Mg3ZnS3Se (Pmm2), -3% biaxial strain in the (001) plane / DFT (PBEsol) / lowest optical phonon at the zone centre (negative if imaginary) 47.45 cm⁻¹ / mean electronic relative permittivity 4.757 / long-wavelength refractive index (mean over directions) 2.181
cubic LaH2, +1.5% uniaxial strain parallel to [001] / PBE+D3(BJ) / lowest optical phonon at the zone centre (negative if imaginary) 829.6 cm⁻¹
Ca2MgH4As2O10 (P-1) / MACE-MPA-0 (machine-learned potential) / lowest optical phonon at the zone centre (negative if imaginary) 88.89 cm⁻¹
orthorhombic AlGa3N2P2 (Cmm2, orthorhombic), biaxially strained by +3.6% in the (001) plane, cell otherwise fixed / DFT (PBEsol) / lowest optical phonon at the zone centre (negative if imaginary) 106.1 cm⁻¹
Mo2S3Se (P3m1), -3% uniaxial strain along [1-100] / PBE+D3(BJ) / lowest optical phonon at the zone centre (negative if imaginary) 34.08 cm⁻¹
monoclinic AlGa3Sc2N6 (P2/m, monoclinic) / SevenNet-l3i5 (machine-learned potential) / lowest optical phonon at the zone centre (negative if imaginary) 72.73 cm⁻¹
ScNiP (F-43m) / r2SCAN meta-GGA / lowest optical phonon at the zone centre (negative if imaginary) 248.0 cm⁻¹
orthorhombic SiSn (Pmma, orthorhombic), -3% uniaxial strain parallel to [010] / WC (remark: doubtful: the k-mesh, or the interpolation on it, may be too coarse) / lowest optical phonon at the zone centre (negative if imaginary) -36.25 cm⁻¹
W3Ta (P2/m) / EAM (force field) / lowest optical phonon at the zone centre (negative if imaginary) 105.4 cm⁻¹
Y3TlZnP4 (P-43m) / r2SCAN meta-GGA / lowest optical phonon at the zone centre (negative if imaginary) 51.87 cm⁻¹ / mean electronic relative permittivity 7.721
rhombohedral AlYSc3N5 (R3m, rhombohedral) / PET-MAD-S 1.6 (machine-learned potential) / lowest optical phonon at the zone centre (negative if imaginary) 118.7 cm⁻¹
tetragonal MoAl2O6 (P42/mnm, tetragonal) / DFT (PBE) / lowest optical phonon at the zone centre (negative if imaginary) 79.98 cm⁻¹
tetragonal Bi2AlGa (P-4m2, tetragonal), under +4.5% shear between [100] and [001] / DFT (PBE) / lowest optical phonon at the zone centre (negative if imaginary) 35.21 cm⁻¹
orthorhombic ZrSiO4 (Cmmm, orthorhombic) / revPBE / lowest optical phonon at the zone centre (negative if imaginary) 130.8 cm⁻¹
rhombohedral Hf8C5 (R-3m, rhombohedral) / SevenNet-l3i5 (machine-learned potential) / lowest optical phonon at the zone centre (negative if imaginary) 104.4 cm⁻¹
triclinic SnSi2GeO8 (P1, triclinic) / r2SCAN meta-GGA / lowest optical phonon at the zone centre (negative if imaginary) 76.65 cm⁻¹ / mean electronic relative permittivity 2.588 / long-wavelength refractive index (mean over directions) 1.609
tetragonal Sn5CuNi4 (P4/m, tetragonal) / SevenNet-0 (machine-learned potential) / lowest optical phonon at the zone centre (negative if imaginary) -66.88 cm⁻¹
Si-II / SCAN / lowest optical phonon at the zone centre (negative if imaginary) 139.4 cm⁻¹
cubic InIr3 (Pm-3m, cubic) / AM05 / lowest optical phonon at the zone centre (negative if imaginary) 101.2 cm⁻¹
A-type Y2O3 (P-3m1, trigonal), (10-10) biaxial strain, ε = +2% / CHGNet 0.3.0 (machine-learned potential) / lowest optical phonon at the zone centre (negative if imaginary) 113.0 cm⁻¹
GaBSb2 (P-4m2) / SevenNet-0+D3(BJ) (machine-learned potential) / lowest optical phonon at the zone centre (negative if imaginary) 78.65 cm⁻¹
monoclinic SnGe2Si3N8 (Pm, monoclinic), P = 15 GPa / r2SCAN meta-GGA / lowest optical phonon at the zone centre (negative if imaginary) 70.24 cm⁻¹ / mean electronic relative permittivity 4.624 / long-wavelength refractive index (mean over directions) 2.150
wurtzite ZnS, biaxially strained by +2.4% in the (0001) plane, cell otherwise fixed / DFT (PBE) / lowest optical phonon at the zone centre (negative if imaginary) 71.20 cm⁻¹ / mean electronic relative permittivity 5.888 [observed: unstrained ZnS (phase not stated): electronic permittivity = 5.17]
Pb2BiTaO6 (I4/m) / MACE-MPA-0 (machine-learned potential) / lowest optical phonon at the zone centre (negative if imaginary) -120.6 cm⁻¹
monoclinic NaHS (P21/m, monoclinic), under +3.6% shear between [001] and [010] / DFT-LDA / lowest optical phonon at the zone centre (negative if imaginary) 79.61 cm⁻¹
ScLuAl2O6 (P21/c) / SevenNet-l3i5 (machine-learned potential) / lowest optical phonon at the zone centre (negative if imaginary) -99.52 cm⁻¹
rhombohedral Zn4CdAu2Pt (R-3m, rhombohedral) / MACE-MPA-0 (machine-learned potential) / lowest optical phonon at the zone centre (negative if imaginary) 13.10 cm⁻¹
orthorhombic In2Nb3Ta3 (Pmm2, orthorhombic) / MACE-MPA-0 (machine-learned potential) / lowest optical phonon at the zone centre (negative if imaginary) 32.20 cm⁻¹
MoS2, sheet, +2.4% biaxial strain in its plane / REBO (force field) / lowest optical phonon at the zone centre (negative if imaginary) 280.4 cm⁻¹
tetragonal NaKH2 (P4/mmm, tetragonal), under +1.5% shear between [110] and [001] / BLYP+D3(BJ) / lowest optical phonon at the zone centre (negative if imaginary) 80.89 cm⁻¹
hexagonal BN (P-6m2, hexagonal), (0001) biaxial strain, ε = -0.8% / rev-vdW-DF2 / lowest optical phonon at the zone centre (negative if imaginary) 47.71 cm⁻¹
tetragonal SnCdSTe (P4/mmm, tetragonal) / PET-OMat-S (machine-learned potential) / lowest optical phonon at the zone centre (negative if imaginary) -116.3 cm⁻¹